Computed values

Task: estimate the r²SCAN+D3(BJ) result for TaYN2O (No. 26).
Answer: ΔEf -2.25 eV/atom

Task: estimate the HSE06 result for Nb3Ti3C2 (No. 25) (remark: doubtful: it includes the strain energy of another functional's geometry).
Answer: ΔEf -0.46 eV/atom

Task: estimate the PBEsol result for GaAlTeSe4 (No. 82).
Answer: ΔEf -0.51 eV/atom

Q: What does SevenNet-l3i5 (machine-learned potential) give for IrMgNa2O4 (No. 10)?
A: The ΔEf is -1.57 eV/atom.

Task: estimate the MACE-MPA-0 (machine-learned potential) result for Ca2Ni4Al3Ga (C222).
Answer: ΔEf -0.42 eV/atom

Q: What does r²SCAN+rVV10 give for Zr6CO2 (No. 162) (remark: doubtful: it includes the strain energy of another functional's geometry)?
A: The ΔEf is -1.58 eV/atom.

Task: estimate the PET-OMAD-S (machine-learned potential) result for ordered InGaSn0.5Ge0.5Te3 (No. 38).
Answer: ΔEf -0.22 eV/atom

Q: What does SevenNet-0 (machine-learned potential) give for Cs4HBr3 (No. 65) (remark: doubtful: it relaxed to a cell whose proportions differ from the given one's by over 8%)?
A: The ΔEf is -1.46 eV/atom.

Task: estimate the r²SCAN+rVV10 result for HgLi2SiSe4 (No. 121) (remark: doubtful: it includes the strain energy of another functional's geometry).
Answer: ΔEf -0.82 eV/atom

Task: estimate the PET-OMat-S (machine-learned potential) result for Ni6PtPdCo2Fe6 (No. 42).
Answer: ΔEf -0.06 eV/atom

Task: estimate the r2SCAN result for Zn4Ca5Ge (No. 123).
Answer: ΔEf -0.30 eV/atom

Task: estimate the r²SCAN+rVV10 result for Co2Cu5 (Immm) (remark: doubtful: it includes the strain energy of another functional's geometry).
Answer: ΔEf 0.14 eV/atom